DFT results

We ran r2SCANh on Li<sub>5</sub>Nb<sub>5</sub>WO<sub>18</sub> (P3, trigonal) and found that its calculated electronic band gap E<sub>g</sub> with SOC included is 4.10 eV, its mass per unit volume is 5.15 g cm⁻³ and its energy relative to the most stable decomposition products is 15 meV atom⁻¹.
When ordered Mg<sub>0.9375</sub>Cd<sub>0.0625</sub>Te<sub>2</sub> (R-3, rhombohedral) is calculated with HSEsol, the calculated electronic band gap E<sub>g</sub> with SOC included is 1.65 eV, the mass per unit volume is 5.51 g cm⁻³ and the energy relative to the most stable decomposition products is 4 meV atom⁻¹.
We ran HSE on Cu<sub>6</sub>V<sub>2</sub>SeS<sub>7</sub> (R3m, rhombohedral) and found that its calculated electronic band gap E<sub>g</sub> with SOC included is 1.94 eV.
When NaAlSn<sub>5</sub> (P1, triclinic) (temperature: 900, carriers: holes, doping: 19) is calculated with r2SCAN's bands with HSE06's correction to the gap (with spin-orbit coupling), the calculated electronic band gap E<sub>g</sub> with SOC included is 0.77 eV.
When Rb12Th6P2Se17 (P1) is calculated with HSE, the calculated electronic band gap E<sub>g</sub> with SOC included is 1.91 eV.
When GaSeCl (P3m1, trigonal) is calculated with HSE06+D3, the calculated electronic band gap E<sub>g</sub> with SOC included is 3.22 eV and the energy relative to the most stable decomposition products is 10 meV atom⁻¹.
We ran r2SCAN's bands with HSE06's correction to the gap (with spin-orbit coupling) on ZnRh2Se4 (Fd-3m) (temperature: 600, carriers: electrons, doping: 19) and found that its calculated electronic band gap E<sub>g</sub> with SOC included is 1.28 eV.
When VMoTe<sub>2</sub>Cl<sub>6</sub>O<sub>3</sub>F<sub>7</sub> (Pm, monoclinic) is calculated with HSE, the calculated electronic band gap E<sub>g</sub> with SOC included is 3.98 eV.
We ran derived from HSE06 and from r2SCAN's bands fitted to HSE06's (with spin-orbit coupling) on GeSiBr (P-3m1) (temperature: 300, bands: hse06, carriers: electrons, doping: 19) and found that its calculated electronic band gap E<sub>g</sub> with SOC included is 1.55 eV.
We ran HSE on TiGe<sub>7</sub>O<sub>16</sub> (Cmmm, orthorhombic) and found that its calculated electronic band gap E<sub>g</sub> with SOC included is 3.24 eV.
We ran r2SCAN+U on FeGa<sub>2</sub>(PO<sub>4</sub>)<sub>3</sub> (Cmcm, orthorhombic) and found that its calculated electronic band gap E<sub>g</sub> with SOC included is 2.35 eV.
When Li2Cu6Ti3GeO12 (P-1) is calculated with r2SCAN+U, the calculated electronic band gap E<sub>g</sub> with SOC included is 1.90 eV.
When Pb2S5 (C2) (temperature: 300, bands: hse06, carriers: holes, doping: 19) is calculated with derived from HSE06 and from r2SCAN's bands fitted to HSE06's (with spin-orbit coupling), the calculated electronic band gap E<sub>g</sub> with SOC included is 1.58 eV.
We ran derived from HSE06 and from r2SCAN's bands fitted to HSE06's (with spin-orbit coupling) on chalcopyrite beryllium silicon nitride (I-42d, tetragonal) (temperature: 300, bands: hse06, carriers: holes, doping: 19) and found that its calculated electronic band gap E<sub>g</sub> with SOC included is 4.86 eV.
We ran r2SCANh on Mg3CdZn4Si6As12S2 (P1) and found that its calculated electronic band gap E<sub>g</sub> with SOC included is 2.32 eV and its energy relative to the most stable decomposition products is 42 meV atom⁻¹.
We ran HSE06 (with r2SCAN's spin-orbit coupling added) on MgBe<sub>7</sub>Te<sub>8</sub> (C2, monoclinic) (gap: HSE06, wavelength: 635, thickness: 500) and found that its calculated electronic band gap E<sub>g</sub> with SOC included is 2.45 eV and its calculated difference between the minimum direct and fundamental band gaps including spin–orbit coupling is 0.00 eV.
When KBa7Fe2Ti3Nb3O24 (R3m) is calculated with r2SCAN+U, the calculated electronic band gap E<sub>g</sub> with SOC included is 2.37 eV.
When Cs<sub>8</sub>NaYZr<sub>3</sub>As<sub>8</sub> (P222, orthorhombic) is calculated with HSE, the calculated electronic band gap E<sub>g</sub> with SOC included is 1.21 eV.
We ran HSE on Li3MgZrNb3W4O24 (R3) and found that its calculated electronic band gap E<sub>g</sub> with SOC included is 4.40 eV.
We ran HSE on Gd<sub>3</sub>Au<sub>5</sub>O<sub>12</sub> (P-1, triclinic) and found that its calculated electronic band gap E<sub>g</sub> with SOC included is 3.07 eV, its mass per unit volume is 10.20 g cm⁻³ and its energy relative to the most stable decomposition products is 25 meV atom⁻¹.
We ran HSE on Ba3SrZr4O12 (P42/nmc) and found that its calculated electronic band gap E<sub>g</sub> with SOC included is 4.84 eV.
When ZnMo<sub>3</sub>Te<sub>4</sub> (P-1, triclinic) is calculated with r2SCANh, the calculated electronic band gap E<sub>g</sub> with SOC included is 1.27 eV.
When Mg3InSb5Se6S6 (Cm) is calculated with r2SCANh, the calculated electronic band gap E<sub>g</sub> with SOC included is 1.98 eV, the mass per unit volume is 4.20 g cm⁻³ and the energy relative to the most stable decomposition products is 41 meV atom⁻¹.
We ran r2SCAN's bands with HSE06's correction to the gap (with spin-orbit coupling) on Sn<sub>3</sub>TeSe<sub>2</sub> (Pnma, orthorhombic) (temperature: 600, carriers: electrons, doping: 19) and found that its calculated electronic band gap E<sub>g</sub> with SOC included is 0.70 eV.